First-principles data

Ba3P2O2Se6 in P-3m1 (+1.5% biaxial strain in the (0001) plane) was studied in r²SCAN, where its mean atomic volume equals 28.8 Å³/atom. Within r2SCAN+SOC, La<sub>2</sub>NiSi in R3m, #160 (with the lattice vectors of La<sub>2</sub>NiGa) is found to have a mean density of states in a window of roughly ±0.2 eV centred on E<sub>F</sub> of 0.689 states/eV per atom and a ⟨v<sub>F</sub>⟩ of 2.585 10⁵ m/s. ZnSb2Te in R3m was studied in rev-vdW-DF2 (remark: without LO-TO splitting), where its top zone-centre optical mode equals 193 cm-1. Within HSE06+D3, Bi<sub>2</sub>S<sub>2</sub>BrCl in Pmm2, #25 is found to have a calculated VBM–CBM gap of 2.28 eV. Within rMS-RPBEl, PbSiO4 in Cmmm is found to have a mean atomic volume of 11.1 Å³/atom. SrCaIr<sub>2</sub>Fe<sub>2</sub>Ge<sub>4</sub> in C222, #21 was studied in optB86b-vdW (remark: doubtful: it includes the strain energy of another functional's geometry), where its formation enthalpy equals -0.47 eV atom⁻¹. Within GFN1-xTB (tight binding), PbGe<sub>8</sub>Si<sub>3</sub> in P3m1, #156 (shear strain of +1.5% between the [1-100] and [11-20] directions) is found to have a strain energy per atom of 0.342 meV atom⁻¹ and a σ<sub>shear</sub> of 0.364 GPa. Cs3PS4 in I-43m was studied in r²SCAN, where its reciprocal of the direction-averaged inverse hole effective mass equals 2.255 m_0. ZrSnO<sub>4</sub> in Cmmm, #65 was studied in HISS, where its calculated direct band gap equals 5.037 eV. Within GGA-PBEsol, AgNa2LaI6 in R3 is found to have a single-crystal elastic constant C33 of 29.14 GPa, a single-crystal elastic constant C44 of 6.05 GPa, a Poisson's ratio (Hill) of 0.373, a v<sub>L</sub> (polycrystal) of 2.380 km/s, a polycrystalline shear wave velocity of 1.071 km/s and an elastic Debye temperature θ<sub>D</sub> of 107.4 K. PtIr<sub>3</sub> in Cmmm, #65 was studied in OFR2, where its mean density of states in a window of roughly ±0.2 eV centred on E<sub>F</sub> equals 1.197 states/eV per atom and its ⟨v<sub>F</sub>⟩ equals 4.601 10⁵ m/s. PbHg5S2Te4 in P3m1 was studied in r²SCAN, where its volumetric mass density equals 7.314 g/cc, its average nearest-neighbor distance equals 2.751 angstrom, its unit cell dimension a equals 4.490 angstrom, its c-axis length equals 23.21 angstrom and its average of the 4 shortest interatomic distances from the Pb site equals 3.140 angstrom.